crystal & symmetry & method & result \\
\hline
C18H16N4S2(100) surface & P21/c & r²SCAN+rVV10 & ionization potential (IP) 3.57 eV \\
Mn2Fe2AlB4 & Immm & DFT (r2SCAN) & magnetic moment 0.00 Bohr magnetons per atom \\
TlCd3O(OH)4F3(012) surface & P1 & r²SCAN+rVV10 & γ_surf 0.75 J m-2 \\
Ba2Mn2Fe7GaO16 & P2 & r²SCAN+U & largest atom-resolved magnetic moment 4.23 μB; saturation magnetisation μ_0M_s 0.00 T; min(E_non-FM) − EFM -290 meV per magnetic atom \\